Computed values

zinc-blende GaAs in F-43m, Co on Ga's site, charge -1, spin 3/2, about Td symmetry, nucleus: As with 1 Co at 2.42 Å and 3 Ga at 2.43 Å, 2.42 Å from the atom with the most spin, mean of 4 alike by r²SCAN on HSE06 geometries → ⁷⁵As nuclear quadrupole coupling constant -70.0 MHz, Voronoi atomic spin population ρ 0.062 electrons